At the LAK on r2SCAN geometries level, an O atom (bonded to 1 In and 2 Ga; 3.94 Å from the defect) at an O vacancy holding two H (charge 0; as two H on metals; the missing O was bonded to 1 In and 2 Ga; nearest metals Ga at 2.0 Å, Ga at 2.2 Å, In at 2.3 Å, Ga at 2.8 Å and Ga at 3.5 Å) in amorphous In-Ga oxide (In:Ga = 1:2) (remark: such values missed their lab check; a learned potential made the glass) shows a ¹⁷O quadrupole coupling constant (C_Q) of 4.07 MHz.

According to r2SCAN meta-GGA, an O atom (bonded to 2 In, 1 Ga and 1 Zn; 3.22 Å from the defect) at an O vacancy (charge +2; the missing O was bonded to 1 Ga and 3 Zn; nearest metals Zn at 1.7 Å, Zn at 2.4 Å, Ga at 2.4 Å, Zn at 3.0 Å and Ga at 3.3 Å) in amorphous In-Ga-Zn oxide (In:Ga:Zn = 1:1:2) (remark: such values missed their lab check; a learned potential made the glass; includes a lasting rearrangement of the glass; the sign means little, as η is near 1) has a ¹⁷O quadrupole coupling constant (C_Q) of 1.90 MHz and an asymmetry parameter η of the electric field gradient tensor of 0.90.

At the LAK on r2SCAN geometries level, an O atom (of a hydroxyl; neighbours Zn at 2.07 Å (which has 5 O), Zn at 2.13 Å (4 O), In at 2.36 Å (6 O); H at 0.968 Å; 0.97 Å from the defect) at interstitial H (charge +1; as a hydroxyl; nearest metals Zn at 2.5 Å, Zn at 2.5 Å, Zn at 2.7 Å, Zn at 2.7 Å and In at 2.8 Å) in amorphous ternary oxide containing indium and zinc in a mole ratio of 1 to 2 (remark: such values missed their lab check; a learned potential made the glass) shows a ¹⁷O quadrupole coupling constant (C_Q) of -6.16 MHz and an asymmetry parameter η of the electric field gradient tensor of 0.38.

According to HSE06 on r2SCAN geometries, an O atom (bonded to 4 In; 3.41 Å from the defect) at an O vacancy (charge +2; the missing O was bonded to 2 In and 1 Ga; nearest metals In at 2.0 Å, In at 2.1 Å, Ga at 2.4 Å, In at 2.9 Å and Ga at 3.4 Å) in amorphous ternary oxide containing indium and gallium in a mole ratio of 2 to 1 (remark: such values missed their lab check; a learned potential made the glass; includes a lasting rearrangement of the glass) has a ¹⁷O quadrupole coupling constant (C_Q) of -3.40 MHz.

At the r2SCAN meta-GGA level, an O atom (bonded to 4 In; 3.88 Å from the defect) at an O vacancy (charge +2; the missing O was bonded to 2 In and 1 Ga; nearest metals Ga at 2.1 Å, In at 2.4 Å, In at 2.4 Å, Zn at 2.9 Å and In at 3.5 Å) in amorphous In-Ga-Zn oxide (In:Ga:Zn = 10:1:1) (remark: such values missed their lab check; a learned potential made the glass; the sign means little, as η is near 1) shows a ¹⁷O quadrupole coupling constant (C_Q) of 2.61 MHz and an asymmetry parameter η of the electric field gradient tensor of 0.97.

At the r2SCAN meta-GGA level, an O atom (bonded to 4 Zn; 2.99 Å from the defect) at interstitial H (charge +1; as a hydroxyl; nearest metals Zn at 2.3 Å, Zn at 2.5 Å, Zn at 2.5 Å, Zn at 2.5 Å and In at 2.6 Å) in amorphous In-Zn oxide (In:Zn = 1:3) (remark: such values missed their lab check; a learned potential made the glass) shows a ¹⁷O quadrupole coupling constant (C_Q) of -1.88 MHz and an asymmetry parameter η of the electric field gradient tensor of 0.29.

At the HSE06 on r2SCAN geometries level, an O atom (bonded to 4 Zn; 3.97 Å from the defect) at an O vacancy with one H 2.3 Å away (charge -1; as H on metal; the missing O was bonded to 1 In and 3 Zn; the metals nearest to the vacant site are In at 1.5 Å, Zn at 1.7 Å, Zn at 1.9 Å, Zn at 2.4 Å and Zn at 3.4 Å) in amorphous ternary oxide containing indium and zinc in a mole ratio of 1 to 1 (remark: such values missed their lab check; a learned potential made the glass; it may ionize in a larger cell; metals trap two of the electrons, and in HSE06 such forms are almost never as stable as charge +1) shows a ¹⁷O quadrupole coupling constant (C_Q) of 2.15 MHz.

At the r2SCAN with semicore states level, an O atom (bonded to 3 Ga at 1.84 to 1.93 Å) in amorphous In-Ga-Zn oxide (In:Ga:Zn = 1:3:6) (defect-free, quenched sample 6) (remark: such values missed their lab check; a learned potential made the glass) shows a ¹⁷O quadrupole coupling constant (C_Q) of 4.92 MHz.

According to HSE06 on r2SCAN geometries, an O atom (bonded to 1 In and 2 Ga; 2.78 Å from the defect) at interstitial H (charge +1; as a hydroxyl; nearest metals In at 2.6 Å, Ga at 2.7 Å, In at 2.7 Å, In at 2.9 Å and In at 3.0 Å) in a-InGaZnO (In:Ga:Zn = 3:1:1) (remark: such values missed their lab check; a learned potential made the glass) has a ¹⁷O quadrupole coupling constant (C_Q) of 3.04 MHz.

At the r2SCAN with semicore states level, an O atom (bonded to 3 Ga at 1.85 to 2.09 Å) (the lower in coupling of 2 such) in a-InGaZnO (In:Ga:Zn = 1:4:1) (defect-free, melt-quenched sample 8) (remark: such values missed their lab check; a learned potential made the glass) shows a ¹⁷O quadrupole coupling constant (C_Q) of 3.91 MHz.

At the HSE06 on r2SCAN geometries level, an O atom (bonded to 1 In and 3 Zn; 2.96 Å from the defect) at an O vacancy (charge 0; the missing O was bonded to 2 In and 2 Zn; nearest metals In at 1.7 Å, Zn at 1.9 Å, Zn at 2.1 Å, In at 2.9 Å and Zn at 3.2 Å) in amorphous ternary oxide containing indium and zinc in a mole ratio of 1 to 5 (remark: such values missed their lab check; a learned potential made the glass; it may ionize in a larger cell) shows a ¹⁷O quadrupole coupling constant (C_Q) of -3.49 MHz.

According to LAK on r2SCAN geometries, an O atom (bonded to 2 Ga and 2 Zn; 3.57 Å from the defect) at an O vacancy (charge +2; the missing O was bonded to 2 Ga and 2 Zn; nearest metals Ga at 2.1 Å, Ga at 2.3 Å, Zn at 2.4 Å, Zn at 2.7 Å and Ga at 3.6 Å) in amorphous ternary oxide containing gallium and zinc in a mole ratio of 2 to 1 (remark: such values missed their lab check; a learned potential made the glass) has a ¹⁷O quadrupole coupling constant (C_Q) of -2.64 MHz.

According to r2SCAN meta-GGA, an O atom (bonded to 2 In and 2 Ga; 2.28 Å from the defect) at an O vacancy (charge +2; the missing O was bonded to 3 In and 1 Ga; nearest metals In at 2.2 Å, Ga at 2.2 Å, In at 2.3 Å, In at 2.5 Å and In at 3.3 Å) in amorphous ternary oxide containing indium and gallium in a mole ratio of 3 to 1 (remark: such values missed their lab check; a learned potential made the glass; the structure isn't a minimum in HSE06) has a ¹⁷O quadrupole coupling constant (C_Q) of 2.20 MHz and an asymmetry parameter η of the electric field gradient tensor of 0.25.

According to r2SCAN meta-GGA, an O atom (bonded to 1 In and 2 Ga; 3.69 Å from the defect) at interstitial H (charge -1; as a hydroxyl; nearest metals Ga at 2.6 Å, In at 2.7 Å, In at 2.9 Å, In at 2.9 Å and Ga at 2.9 Å) in amorphous In-Ga oxide (In:Ga = 1:1) (remark: such values missed their lab check; a learned potential made the glass; metals trap two of the electrons, and in HSE06 such forms are almost never as stable as charge +1) has a ¹⁷O quadrupole coupling constant (C_Q) of 6.45 MHz and an asymmetry parameter η of the electric field gradient tensor of 0.37.

At the LAK on r2SCAN geometries level, an O atom (bonded to 1 In, 1 Ga and 1 Zn; 2.61 Å from the defect) at interstitial H (charge -1; as H on metal; nearest metals In at 1.8 Å, In at 2.2 Å, Zn at 2.8 Å, In at 3.2 Å and Ga at 3.4 Å) in amorphous In-Ga-Zn oxide (In:Ga:Zn = 3:2:1) (remark: such values missed their lab check; a learned potential made the glass; usually not the lowest form at this charge) shows a ¹⁷O quadrupole coupling constant (C_Q) of 5.46 MHz.

According to LAK on r2SCAN geometries, an O atom (bonded to 2 In and 2 Ga at 1.85 to 2.36 Å) in a-InGaZnO (In:Ga:Zn = 1:2:1) (defect-free, melt-quenched sample 5) (remark: such values missed their lab check; a learned potential made the glass) has a ¹⁷O quadrupole coupling constant (C_Q) of -1.97 MHz.